Task: estimate the PBEsol result for rhombohedral Hf4Zr3Ti3Rh2 (space group R-3m).
Answer: formation energy per atom -0.3 eV atom⁻¹

Q: What does PET-MAD-S 1.6+D3(BJ) (machine-learned potential) give for CsKC2 (space group Pnma)?
A: The formation energy per atom is 0.1 eV atom⁻¹.

Task: estimate the MACE-MPA-0 (machine-learned potential) result for orthorhombic RbAgO2 (space group Cmcm).
Answer: formation energy per atom -0.8 eV atom⁻¹

Q: What does LDA give for a freestanding sheet of monoclinic Hf3Zr2S5Se5 (space group Cm) (number of layers: 1) (remark: doubtful: it includes the strain energy of another functional's geometry)?
A: The formation energy per atom is -1.5 eV atom⁻¹.

Task: estimate the HSE06 result for Hf3ZrBi2P2 (space group P3m1).
Answer: formation energy per atom -1.0 eV atom⁻¹

Task: estimate the PBEsol result for tetragonal LaPd4Sn2 (space group I4/mcm).
Answer: formation energy per atom -0.8 eV atom⁻¹

Task: estimate the PBEsol result for Co3NiB4 (space group Pm).
Answer: formation energy per atom -0.4 eV atom⁻¹

Task: estimate the r2SCAN result for monoclinic Zn2ZrTiSn2O10 (space group Cm).
Answer: formation energy per atom -2.3 eV atom⁻¹

Q: What does WC give for tetragonal CaRu2As2 (space group I4/mmm) (remark: doubtful: it includes the strain energy of another functional's geometry)?
A: The formation energy per atom is -0.6 eV atom⁻¹.

Task: estimate the PBEsol result for VRuCoNi (space group Pmmm).
Answer: formation energy per atom -0.2 eV atom⁻¹

Q: What does HSE06 give for monoclinic InGaB3Sb5 (space group Cm) (remark: doubtful: it includes the strain energy of another functional's geometry)?
A: The formation energy per atom is 0.3 eV atom⁻¹.

Task: estimate the PBEsol result for Ta3Ir (space group Pm-3n).
Answer: formation energy per atom -0.5 eV atom⁻¹

Task: estimate the r2SCAN result for orthorhombic Au3Ga2Al (space group Pmmn).
Answer: formation energy per atom -0.2 eV atom⁻¹

Q: What does SCAN+rVV10 give for TiMo3 (space group Fm-3m) (remark: doubtful: it includes the strain energy of another functional's geometry)?
A: The formation energy per atom is -0.1 eV atom⁻¹.

Q: What does PBEsol give for rhombohedral Mn2Se3 (space group R-3)?
A: The formation energy per atom is -0.4 eV atom⁻¹.

Task: estimate the HSE06 result for RbCuMnTeS (space group C2221) (remark: not the ground state).
Answer: formation energy per atom -0.9 eV atom⁻¹

Task: estimate the PET-OMAD-S (machine-learned potential) result for orthorhombic V3MoRu12 (space group Imm2).
Answer: formation energy per atom -0.1 eV atom⁻¹

Task: estimate the r2SCAN+SOC result for Ba2MgAs2 (space group Cmc21) (remark: doubtful: it includes the strain energy of another functional's geometry).
Answer: formation energy per atom -1.3 eV atom⁻¹

Q: What does PBEsol give for tetragonal Co2PtNi2Al5 (space group P4/mmm)?
A: The formation energy per atom is -0.7 eV atom⁻¹.

Task: estimate the rVV10 result for a freestanding sheet of monoclinic MnPtSe4 (space group C2/m) (number of layers: 1) (remark: not the ground state).
Answer: formation energy per atom -0.3 eV atom⁻¹

Q: What does BEEF-vdW give for Cs3TlCd2Ti2O8 (space group P-4)?
A: The formation energy per atom is -2.0 eV atom⁻¹.

Q: What does HSE06 give for tetragonal ZrPd3Hg4 (space group I4/mmm) (remark: doubtful: it includes the strain energy of another functional's geometry)?
A: The formation energy per atom is -0.2 eV atom⁻¹.

Task: estimate the LDA result for cubic Ca6TiO8 (space group Fm-3m) (remark: doubtful: it includes the strain energy of another functional's geometry).
Answer: formation energy per atom -3.4 eV atom⁻¹

Q: What does OFR2 give for tetragonal TaPt4 (space group I4/m) (remark: doubtful: it includes the strain energy of another functional's geometry)?
A: The formation energy per atom is -0.6 eV atom⁻¹.

Task: estimate the r2SCAN result for Cu2Al2SeTe3 (space group Cm).
Answer: formation energy per atom -0.5 eV atom⁻¹

Q: What does OFR2 give for tetragonal LaRhAgGa2 (space group P4/nmm) (remark: doubtful: it includes the strain energy of another functional's geometry)?
A: The formation energy per atom is -0.6 eV atom⁻¹.

Task: estimate the vdW-DF2 result for trigonal VMo2O8 (space group P-3m1).
Answer: formation energy per atom -2.4 eV atom⁻¹

Q: What does PBEsol give for monoclinic Mg2ZnV2O8 (space group C2/m)?
A: The formation energy per atom is -2.4 eV atom⁻¹.

Q: What does PBEsol give for monoclinic Al4PAsSb2 (space group Cm)?
A: The formation energy per atom is -0.3 eV atom⁻¹.

Task: estimate the PET-OMat-S (machine-learned potential) result for trigonal Pt2Au (space group P-3m1).
Answer: formation energy per atom 0.0 eV atom⁻¹

Q: What does r2SCAN give for cubic ordered Ba0.5Sr0.5Hg2 (space group F-43m)?
A: The formation energy per atom is -0.4 eV atom⁻¹.

Q: What does rSCAN give for monoclinic Cs2PbCd2Se4 (space group C2/m) (remark: doubtful: it includes the strain energy of another functional's geometry)?
A: The formation energy per atom is -1.0 eV atom⁻¹.